DFT results

compound	case	theory	remark	He vibrational frequency (frozen host, lowest of three modes) [cm^-1]	frequency of the second-lowest of the three helium vibrational modes with the host held fixed [cm^-1]	highest of the three normal-mode frequencies of helium in a rigid host [cm^-1]
an extra He atom in amorphous Ti42Si8N50	in one cell, at the most stable site, with nearby atoms Ti 2.34, N 2.52, N 2.80 Å away	r2SCAN	a most stable site has a host atom moved to another place, and a lower one may have been missed; a learned potential made the glass	65	208	385
added helium atom in amorphous MoN	in one cell, at the highest saddle of the easiest endless path, with nearby atoms Mo 1.89, N 1.92, N 2.14, N 2.16, Mo 2.19, Mo 2.30, Mo 2.32 Å away	r2SCAN	a learned potential made the glass; no mode is imaginary here, as the unstable one also moves the host	495	538	912